First-principles data

Task: estimate the GGA-PBEsol result for V4Ir (C2/m, monoclinic) (remark: without LO-TO splitting).
Answer: highest zone-center phonon 313 cm⁻¹

Q: What does GGA-PBEsol give for In2AlGaS2Te2 (Pm, monoclinic)?
A: The static dielectric constant is 24.

Task: estimate the r2SCAN+D3(BJ) result for YAt3 (Cmcm).
Answer: volume 40 Å³ per atom

Q: What does HSE12s give for CaMgZn (I4mm, tetragonal) (remark: doubtful: it relaxed to a cell whose proportions differ from the given one's by over 8%)?
A: The calculated band gap is 0.0 eV.

Q: What does GGA-PBEsol give for VTl2F4 (I4/mmm, tetragonal) ((001) in-plane biaxial strain of +1.6%)?
A: The lowest optical phonon at the zone centre (negative if imaginary) is 30.76 cm⁻¹.

Task: estimate the MACE-MPA-0 (machine-learned potential) result for Si5C3 (R3m) (+1% uniaxial strain along [0001]).
Answer: volume 12 Å³ per atom

Q: What does rev-vdW-DF2 give for AuGaTe2 (P1, triclinic)?
A: The formation energy is -0.1 eV per atom.

Q: What does HSEsol give for Zr2Mo2CN (P2/m, monoclinic)?
A: The density of states within about 0.2 eV of the Fermi level is 0.333 states/eV per atom.

Task: estimate the HSE result for CaInAlCl6 (P312, trigonal).
Answer: formation energy -1.8 eV per atom

Task: estimate the r²SCAN result for ZrCu2Sn (Fm-3m, cubic) (remark: without LO-TO splitting).
Answer: highest zone-center phonon 176 cm⁻¹

Task: estimate the HISS result for Hf2ZrIn (P4/mmm, tetragonal) (remark: without LO-TO splitting).
Answer: highest zone-center phonon 175 cm⁻¹

Q: What does LDA give for CuTi2SbP2 (Pmm2, orthorhombic)?
A: The density of states within about 0.4 eV of the Fermi level is 0.697 states/eV per atom.